Simulation summary

Within r2SCAN+rVV10, the reaction SiH4(g) + Cl* → H* + SiH3Cl(g) (exchange with a surface group; the two bonds swap partners) at a surface Si atom on Cl-terminated Si(001)-(2×1) (surface supercell of 2.36 nm²) (remark: not checked against measurements; includes a rearrangement after desorption) is found to have an energy cost of desorbing the gaseous product from the surface of -0.08 eV.